| formula | space group | case | functional | remark | result |
|---|---|---|---|---|---|
| tetragonal Hf3Fe2Cu | P4/mmm, tetragonal | nickel substituting for iron, 1/8 substitution | v2-sregTM | - | D(E) averaged from about 0.4 eV below to about 0.4 eV above E_F 0.673 states/eV per atom |
| hexagonal Zr5Sb3 | P6_3/mcm, hexagonal | neutral antimony-on-zirconium antisite (5-fold site), 48 atoms per supercell | HSE06 | - | D(E) averaged from about 0.4 eV below to about 0.4 eV above E_F 0.545 states/eV per atom |
| CeRu2P2 | I4/mmm | neutral Ru vacancy, 25-atom cell | HSE06 | - | D(E) averaged from about 0.4 eV below to about 0.4 eV above E_F 0.459 states/eV per atom |
| tetragonal BaPt2As2 | I4/mmm, tetragonal | - | r²SCAN | - | D(E) averaged from about 0.4 eV below to about 0.4 eV above E_F 0.434 states/eV per atom |
| Sc3S4 | I4/mmm | - | HSE06 | - | D(E) averaged from about 0.4 eV below to about 0.4 eV above E_F 0.242 states/eV per atom |
| rhombohedral Ti3WRu4 | R-3m, rhombohedral | neutral ruthenium-on-titanium antisite (site 2 of 2), 32 atoms per supercell | optPBE-vdW | - | D(E) averaged from about 0.4 eV below to about 0.4 eV above E_F 0.728 states/eV per atom |
| orthorhombic ScCu2Si | Cmcm, orthorhombic | tin substituting for silicon, 1/8 substitution | r²SCAN | - | D(E) averaged from about 0.4 eV below to about 0.4 eV above E_F 0.410 states/eV per atom |
| orthorhombic Zr3AlC | Cmcm, orthorhombic | - | r²SCAN | - | D(E) averaged from about 0.4 eV below to about 0.4 eV above E_F 0.641 states/eV per atom |
| monoclinic Sr3Pt7Zn2 | C2/m, monoclinic | nickel substituting for zinc, 1/6 substitution | HSE06 | - | D(E) averaged from about 0.4 eV below to about 0.4 eV above E_F 0.389 states/eV per atom |
| orthorhombic IrGaAl4 | Fddd, orthorhombic | ruthenium substituting for iridium, 1/4 substitution | HSE06 | - | D(E) averaged from about 0.4 eV below to about 0.4 eV above E_F 0.288 states/eV per atom |
| L12 TiPt3 | Pm-3m, cubic | iridium substituting for titanium, 1/8 substitution | r2SCAN+SOC | doubtful | D(E) averaged from about 0.4 eV below to about 0.4 eV above E_F 0.620 states/eV per atom |
| cubic UNi2In | Fm-3m, cubic | hafnium substituting for uranium, 1/8 substitution | rVV10 | - | D(E) averaged from about 0.4 eV below to about 0.4 eV above E_F 1.485 states/eV per atom |
| Mn2Ga2Ge | P-3m1 | neutral Ge-on-Mn antisite, 30-atom cell | r²SCAN | - | D(E) averaged from about 0.4 eV below to about 0.4 eV above E_F 0.447 states/eV per atom; spin polarisation near the Fermi level -27.50 %; total magnetic moment per cell 26.17 Bohr magnetons; maximum local spin moment 2.959 Bohr magnetons |
| La2Pd4GaAs3 | P-4m2 | - | HSE06 | - | D(E) averaged from about 0.4 eV below to about 0.4 eV above E_F 0.354 states/eV per atom |
| cubic MgVRuCo | F-43m, cubic | neutral vacancy on the magnesium sublattice, 32 atoms per supercell | MVS | - | D(E) averaged from about 0.4 eV below to about 0.4 eV above E_F 0.561 states/eV per atom |
| rhombohedral MgNi2AsO6 | R3, rhombohedral | neutral native magnesium interstitial, 40 atoms per supercell | MVS | - | D(E) averaged from about 0.4 eV below to about 0.4 eV above E_F 0.203 states/eV per atom; spin polarisation near the Fermi level 89.33 %; total magnetic moment per cell 14 Bohr magnetons; maximum local spin moment 1.545 Bohr magnetons |